Computed values

Within r²SCAN+rVV10, amorphous Sn49In35Ge16 oxide (remark: a learned potential made the glass) is found to have a harmonic c$_{V}$ at 100 K of 0.162 kJ/(kg K), a harmonic c$_{V}$ at 150 K of 0.241 kJ/(kg K), a harmonic c$_{V}$ at 200 K of 0.302 kJ/(kg K), a harmonic c$_{V}$ at 250 K of 0.348 kJ/(kg K), a harmonic c$_{V}$ at 300 K of 0.383 kJ/(kg K) and a harmonic c$_{V}$ at 400 K of 0.426 kJ/(kg K).

Within r²SCAN+rVV10, amorphous Hf$_{0.55}$Y$_{0.36}$Al$_{0.09}$O$_{1.775}$ (remark: a learned potential made the glass) is found to have a harmonic c$_{V}$ at 100 K of 0.137 kJ/(kg K), a harmonic c$_{V}$ at 150 K of 0.206 kJ/(kg K), a harmonic c$_{V}$ at 200 K of 0.260 kJ/(kg K), a harmonic c$_{V}$ at 250 K of 0.300 kJ/(kg K), a harmonic c$_{V}$ at 300 K of 0.328 kJ/(kg K) and a harmonic c$_{V}$ at 400 K of 0.365 kJ/(kg K).

Within r2SCAN, amorphous N$_{39}$Si$_{11}$W$_{50}$ (remark: a learned potential made the glass) is found to have a harmonic c$_{V}$ at 100 K of 0.0998 kJ/(kg K), a harmonic c$_{V}$ at 150 K of 0.135 kJ/(kg K), a harmonic c$_{V}$ at 200 K of 0.161 kJ/(kg K), a harmonic c$_{V}$ at 250 K of 0.181 kJ/(kg K), a harmonic c$_{V}$ at 300 K of 0.195 kJ/(kg K) and a harmonic c$_{V}$ at 400 K of 0.214 kJ/(kg K).

Within r²SCAN+rVV10, amorphous Zr$_{0.5}$Ti$_{0.3}$La$_{0.2}$O$_{1.9}$ (remark: a learned potential made the glass) is found to have a harmonic c$_{V}$ at 100 K of 0.188 kJ/(kg K), a harmonic c$_{V}$ at 150 K of 0.290 kJ/(kg K), a harmonic c$_{V}$ at 200 K of 0.368 kJ/(kg K), a harmonic c$_{V}$ at 250 K of 0.426 kJ/(kg K), a harmonic c$_{V}$ at 300 K of 0.467 kJ/(kg K) and a harmonic c$_{V}$ at 400 K of 0.520 kJ/(kg K).

Within r²SCAN+rVV10, amorphous Ge$_{31}$Se$_{34}$Si$_{35}$ (remark: a learned potential made the glass) is found to have a harmonic c$_{V}$ at 500 K of 0.404 kJ/(kg K) and a harmonic c$_{V}$ at 600 K of 0.409 kJ/(kg K).

amorphous Si$_{0.62}$B$_{0.28}$Al$_{0.1}$O$_{x}$N$_{y}$ (N/(N+O) = 0.62) was studied in r²SCAN+rVV10 (remark: a learned potential made the glass), where its harmonic c$_{V}$ at 500 K equals 1.03 kJ/(kg K) and its harmonic c$_{V}$ at 600 K equals 1.11 kJ/(kg K).

amorphous As$_{47}$Se$_{53}$ was studied in r²SCAN+rVV10 (remark: a learned potential made the glass), where its harmonic c$_{V}$ at 100 K equals 0.224 kJ/(kg K), its harmonic c$_{V}$ at 150 K equals 0.268 kJ/(kg K), its harmonic c$_{V}$ at 200 K equals 0.289 kJ/(kg K), its harmonic c$_{V}$ at 250 K equals 0.301 kJ/(kg K), its harmonic c$_{V}$ at 300 K equals 0.307 kJ/(kg K) and its harmonic c$_{V}$ at 400 K equals 0.314 kJ/(kg K).

amorphous Si67H25C8 at 2.216 g/cm³ was studied in r²SCAN+rVV10 (remark: a learned potential made the glass; the alloy has partly unmixed), where its harmonic c$_{V}$ at 100 K equals 0.322 kJ/(kg K), its harmonic c$_{V}$ at 150 K equals 0.500 kJ/(kg K), its harmonic c$_{V}$ at 200 K equals 0.637 kJ/(kg K), its harmonic c$_{V}$ at 250 K equals 0.738 kJ/(kg K), its harmonic c$_{V}$ at 300 K equals 0.814 kJ/(kg K) and its harmonic c$_{V}$ at 400 K equals 0.915 kJ/(kg K).

Within r²SCAN+rVV10, amorphous As$_{13}$S$_{31}$Te$_{56}$ (remark: a learned potential made the glass) is found to have a harmonic c$_{V}$ at 100 K of 0.199 kJ/(kg K), a harmonic c$_{V}$ at 150 K of 0.230 kJ/(kg K), a harmonic c$_{V}$ at 200 K of 0.246 kJ/(kg K), a harmonic c$_{V}$ at 250 K of 0.255 kJ/(kg K), a harmonic c$_{V}$ at 300 K of 0.260 kJ/(kg K) and a harmonic c$_{V}$ at 400 K of 0.266 kJ/(kg K).

Within r2SCAN, amorphous B$_{10}$Co$_{66}$P$_{24}$ (remark: a learned potential made the glass) is found to have a harmonic c$_{V}$ at 100 K of 0.223 kJ/(kg K), a harmonic c$_{V}$ at 150 K of 0.325 kJ/(kg K), a harmonic c$_{V}$ at 200 K of 0.388 kJ/(kg K), a harmonic c$_{V}$ at 250 K of 0.427 kJ/(kg K), a harmonic c$_{V}$ at 300 K of 0.452 kJ/(kg K) and a harmonic c$_{V}$ at 400 K of 0.481 kJ/(kg K).

amorphous Al$_{0.7}$Hf$_{0.23}$Nb$_{0.07}$O$_{1.685}$ was studied in r²SCAN+rVV10 (remark: a learned potential made the glass), where its harmonic c$_{V}$ at 500 K equals 0.610 kJ/(kg K) and its harmonic c$_{V}$ at 600 K equals 0.639 kJ/(kg K).

Within r²SCAN+rVV10, amorphous Al$_{0.53}$La$_{0.47}$O$_{1.5}$ (remark: a learned potential made the glass) is found to have a harmonic c$_{V}$ at 100 K of 0.191 kJ/(kg K), a harmonic c$_{V}$ at 150 K of 0.281 kJ/(kg K), a harmonic c$_{V}$ at 200 K of 0.351 kJ/(kg K), a harmonic c$_{V}$ at 250 K of 0.404 kJ/(kg K), a harmonic c$_{V}$ at 300 K of 0.444 kJ/(kg K) and a harmonic c$_{V}$ at 400 K of 0.498 kJ/(kg K).

amorphous Fe75B15W10 was studied in r2SCAN (remark: a learned potential made the glass), where its harmonic c$_{V}$ at 100 K equals 0.193 kJ/(kg K), its harmonic c$_{V}$ at 150 K equals 0.267 kJ/(kg K), its harmonic c$_{V}$ at 200 K equals 0.309 kJ/(kg K), its harmonic c$_{V}$ at 250 K equals 0.335 kJ/(kg K), its harmonic c$_{V}$ at 300 K equals 0.352 kJ/(kg K) and its harmonic c$_{V}$ at 400 K equals 0.370 kJ/(kg K).

amorphous Si$_{0.66}$Al$_{0.34}$O$_{x}$N$_{y}$ (N/(N+O) = 0.4) was studied in r²SCAN+rVV10 (remark: a learned potential made the glass), where its harmonic c$_{V}$ at 100 K equals 0.213 kJ/(kg K), its harmonic c$_{V}$ at 150 K equals 0.371 kJ/(kg K), its harmonic c$_{V}$ at 200 K equals 0.512 kJ/(kg K), its harmonic c$_{V}$ at 250 K equals 0.632 kJ/(kg K), its harmonic c$_{V}$ at 300 K equals 0.732 kJ/(kg K) and its harmonic c$_{V}$ at 400 K equals 0.881 kJ/(kg K).

amorphous Ge$_{34}$Te$_{66}$ was studied in r²SCAN+rVV10 (remark: a learned potential made the glass), where its harmonic c$_{V}$ at 100 K equals 0.182 kJ/(kg K), its harmonic c$_{V}$ at 150 K equals 0.205 kJ/(kg K), its harmonic c$_{V}$ at 200 K equals 0.215 kJ/(kg K), its harmonic c$_{V}$ at 250 K equals 0.220 kJ/(kg K), its harmonic c$_{V}$ at 300 K equals 0.222 kJ/(kg K) and its harmonic c$_{V}$ at 400 K equals 0.225 kJ/(kg K).

amorphous Fe$_{23}$Mo$_{77}$ was studied in r2SCAN (remark: a learned potential made the glass; some cells are partly ordered), where its harmonic c$_{V}$ at 100 K equals 0.181 kJ/(kg K), its harmonic c$_{V}$ at 150 K equals 0.229 kJ/(kg K), its harmonic c$_{V}$ at 200 K equals 0.252 kJ/(kg K), its harmonic c$_{V}$ at 250 K equals 0.264 kJ/(kg K), its harmonic c$_{V}$ at 300 K equals 0.271 kJ/(kg K) and its harmonic c$_{V}$ at 400 K equals 0.278 kJ/(kg K).

Within r²SCAN+rVV10, amorphous In$_{0.64}$Ge$_{0.3}$Sn$_{0.06}$O$_{1.68}$ (remark: a learned potential made the glass) is found to have a harmonic c$_{V}$ at 100 K of 0.175 kJ/(kg K), a harmonic c$_{V}$ at 150 K of 0.253 kJ/(kg K), a harmonic c$_{V}$ at 200 K of 0.314 kJ/(kg K), a harmonic c$_{V}$ at 250 K of 0.359 kJ/(kg K), a harmonic c$_{V}$ at 300 K of 0.393 kJ/(kg K) and a harmonic c$_{V}$ at 400 K of 0.436 kJ/(kg K).

amorphous Hf85Ba15 oxide was studied in r²SCAN+rVV10 (remark: a learned potential made the glass), where its harmonic c$_{V}$ at 500 K equals 0.317 kJ/(kg K) and its harmonic c$_{V}$ at 600 K equals 0.327 kJ/(kg K).

non-crystalline Sn15.1Zn14.3In10.4O60.2 was studied in r²SCAN+rVV10 (remark: a learned potential made the glass), where its harmonic c$_{V}$ at 100 K equals 0.178 kJ/(kg K), its harmonic c$_{V}$ at 150 K equals 0.259 kJ/(kg K), its harmonic c$_{V}$ at 200 K equals 0.321 kJ/(kg K), its harmonic c$_{V}$ at 250 K equals 0.366 kJ/(kg K), its harmonic c$_{V}$ at 300 K equals 0.399 kJ/(kg K) and its harmonic c$_{V}$ at 400 K equals 0.440 kJ/(kg K).

Within r²SCAN+rVV10, amorphous Al$_{0.93}$Hf$_{0.07}$O$_{1.535}$ (remark: a learned potential made the glass) is found to have a harmonic c$_{V}$ at 500 K of 0.846 kJ/(kg K) and a harmonic c$_{V}$ at 600 K of 0.890 kJ/(kg K).

amorphous Ca$_{28}$P$_{5}$Ti$_{16}$Zr$_{51}$ was studied in r2SCAN (remark: a learned potential made the glass; the alloy has partly unmixed), where its harmonic c$_{V}$ at 100 K equals 0.262 kJ/(kg K), its harmonic c$_{V}$ at 150 K equals 0.314 kJ/(kg K), its harmonic c$_{V}$ at 200 K equals 0.337 kJ/(kg K), its harmonic c$_{V}$ at 250 K equals 0.349 kJ/(kg K), its harmonic c$_{V}$ at 300 K equals 0.356 kJ/(kg K) and its harmonic c$_{V}$ at 400 K equals 0.363 kJ/(kg K).

Within r²SCAN+rVV10, non-crystalline Hf17.7Ta13.4O68.9 (remark: a learned potential made the glass) is found to have a harmonic c$_{V}$ at 100 K of 0.121 kJ/(kg K), a harmonic c$_{V}$ at 150 K of 0.177 kJ/(kg K), a harmonic c$_{V}$ at 200 K of 0.221 kJ/(kg K), a harmonic c$_{V}$ at 250 K of 0.254 kJ/(kg K), a harmonic c$_{V}$ at 300 K of 0.279 kJ/(kg K) and a harmonic c$_{V}$ at 400 K of 0.311 kJ/(kg K).

Within r²SCAN+rVV10, amorphous Sn64Ga20Si16 oxide (remark: a learned potential made the glass) is found to have a harmonic c$_{V}$ at 500 K of 0.505 kJ/(kg K) and a harmonic c$_{V}$ at 600 K of 0.525 kJ/(kg K).

amorphous Ba34Ti7Te59 oxide was studied in r²SCAN+rVV10 (remark: a learned potential made the glass), where its harmonic c$_{V}$ at 500 K equals 0.398 kJ/(kg K) and its harmonic c$_{V}$ at 600 K equals 0.409 kJ/(kg K).